Simulation summary

When acetone adsorbed on amorphous SiO2 with 4.1 F per nm² (coverage 0.69 per nm², intact) is calculated with r²SCAN+rVV10 (remark: one small patch, and a learned potential made the glass; the surface is metastable, as it has a lower form; at best metastable, as a reacted form is lower in r2SCAN+rVV10), the net Bader charge on the adsorbate is 0.01 e and the vacuum level shift on adsorption is -0.32 eV.